Calculated properties

otherwise clean GaAs(110) under +3.0% in-plane strain, reaction CH3* + H* → CH4(g) (recombinative desorption) at two bonded surface atoms (Ga-CH3 and As-H), 1.44 nm² cell | r²SCAN+rVV10 | Bader charge of the reacting As atom at the transition state: -0.57 e | Bader charge of the reacting Ga atom at the transition state: 0.86 e | Bader charge of the reacting H atom at the transition state: 0.01 e | Bader charge of the reacting C atom at the transition state: -0.39 e